Simulation summary

formula & symmetry & case & experimental value & theory & remark & result \\
\hline
rhombohedral Cd$_4$ZnSeTe$_4$ & R3m, No. 160 & (11$\bar{2}$0) surface plane, 4.5 Å thick film & - & hybrid DFT (HSE06) & - & calculated direct band gap 2.779 eV \\
hexagonal La$_3$HfSb$_5$ & P6$_3$/mcm, No. 193 & zirconium-for-lanthanum substitution, on 1 of 12 sublattice sites & - & DFT (r2SCAN) & - & a 9.611 Å; lattice parameter c 6.372 Å; average distance from the impurity site to the 9 nearest atoms 3.247 Å; atomic volume change ΔΩ/Ω$_0$ -1.704 % \\
hexagonal tungsten carbide & - & gold-for-tungsten substitution, on 1 of 18 sublattice sites & - & r2SCAN+D3(BJ)-ATM+SOC & - & mean density of states in a window of roughly ±0.4 eV centred on E$_F$ 0.198 states/eV per atom \\
Tl2HgBr4 & C2/m & (001) surface, 22.2 Å film & - & DFT-PBEsol & - & specific surface energy 0.06 J/m² \\
SrAuO2 & C2/m & neutral O vacancy (5-fold site), 24-atom cell & - & DFT (r2SCAN) & - & largest displacement of a host atom 0.377 Å \\
InGa4Al2As7 & R3m & neutral Ga vacancy (site 3 of 4), 42-atom cell & - & DFT-PBEsol & doubtful & net spin magnetic moment per cell 0.162 Bohr magnetons; highest spin magnetic moment among all atomic sites 0.017 Bohr magnetons \\
triclinic Gd$_2$CuS$_2$Te$_2$O$_{14}$ & P$\bar{1}$, No. 2 & neutral oxygen vacancy (site 7 of 7), 42-atom supercell, referenced to the pure elements & - & DFT-PBEsol & - & defect formation energy 2.94 eV \\
monoclinic Ti$_2$SiGe$_3$ & Pm, No. 6 & - & - & DFT-PBEsol & - & mean atomic volume 15.2 Å^3/atom \\
hexagonal SrRh$_6$Sn$_3$As & P$\bar{6}$m2, No. 187 & neutral strontium self-interstitial, calculated in a cell of 33 atoms & - & HSE12s & - & mean density of states in a window of roughly ±0.4 eV centred on E$_F$ 0.291 states/eV per atom \\
tetragonal Cs$_2$CuAuCl$_2$Br$_4$ & I4/mmm, No. 139 & - & - & HSEsol & - & calculated direct band gap 1.402 eV; hole effective mass (harmonic mean over directions) 0.448 mₑ \\
Hf3TiS4Se4 & - & Te substituting for S (site 4 of 4) in a sheet, 1 in 12 & - & DFT-PBEsol & - & ionization potential (IP) 5.54 eV \\
PdAgS4 & P2/c & (010) surface, 3.9 Å film & - & vdW-DF-cx & doubtful: it includes the strain energy of another functional's geometry & specific surface energy 0.42 J/m² \\
hexagonal YbFe$_2$ & P6$_3$/mmc, No. 194 & (10$\bar{1}$0) surface plane, 4.3 Å thick film & - & DFT-PBEsol & - & work function φ 2.94 eV \\
wurtzite boron phosphide & - & - & BP (zinc blende, F-43m): band gap 2.0 eV & DFT (LDA) & - & calculated largest eigenvalue gap in the neighborhood of the Fermi level 0.918 eV; calculated ε(lowest unoccupied) − ε(highest occupied) 0.918 eV \\
monoclinic alumina (Al$_2$O$_3$) & P2$_1$/c, No. 14 & (001) surface plane, 10.1 Å thick film & Al2O3 (phase not stated): electron affinity 1.35 eV & r2SCAN+D3(BJ)-ATM & - & conduction band minimum below the vacuum level 4.55 eV \\
TaW2Mo5 & I4/mmm & - & - & DFT (r2SCAN) & - & mean atomic volume 15.9 Å^3/atom \\